With HISS, we obtain for a (110) slab of CsClF in I4/mmm (9.0 Å slab) a calculated band gap of 5.85 eV.
Calculations on rutile GeO2 with HSE06@PBE yield a calculated band gap of 3.54 eV. In the lab, it shows a band gap of 4.68 eV (rutile).
Calculations on Au4Ag5 in I4/mmm with PBEsol yield a calculated band gap of 0.00 eV.
Calculations on cubic CaZrF6 with HSE06 yield a calculated band gap of 9.32 eV.
Calculations on a (101) slab of MgLa2P2 in P4/mbm (10.6 Å slab) with HSE06 yield a calculated band gap of 0.15 eV.
With r2SCAN, we obtain for a (010) slab of Sc5ZrSb6 in C2/m (12.3 Å slab) a calculated band gap of 0.00 eV.
With r2SCAN, we obtain for a (010) slab of AlNbO4 in C2/c (10.1 Å slab) a calculated band gap of 3.26 eV.
With MS-PBEl, we obtain for a slab cut parallel to the (110) plane of MgIr4 (slab thickness ca. 13 Å, Miller indices {210} in the underlying cubic lattice, Pt substitution at the outermost Ir positions) a calculated band gap of 0.00 eV.
With r²SCAN+SOC, we obtain for a (100) slab of TiIr5 in Cmmm (7.6 Å slab) a calculated band gap of 0.00 eV.
With BLYP, we obtain for a (100) slab of HfZrNb2Sn2 in I4mm (6.0 Å slab) a calculated band gap of 0.00 eV.
Calculations on a (11-20) slab of Sc2CSe in R3m (5.6 Å slab) with HSE06 yield a calculated band gap of 1.57 eV.
Calculations on MnIr4 in I4/m with HSEsol (remark: not the ground state) yield a calculated band gap of 0.00 eV.
With PBEsol, we obtain for Na3AuO2 in P42/mnm a calculated band gap of 1.80 eV.
With HSE06, we obtain for a (100) slab of YCo4Sn6 in I-42m (9.9 Å slab) a calculated band gap of 0.00 eV.
Calculations on NaAcPo2 in R-3m with HSE03 yield a calculated band gap of 1.86 eV.
Calculations on a slab cut parallel to the (10-11) plane of Ta6Mo (slab thickness ca. 8 Å, Miller indices {653} in the underlying cubic lattice, Nb substitution at the outermost Ta positions) with HSE12s yield a calculated band gap of 0.00 eV.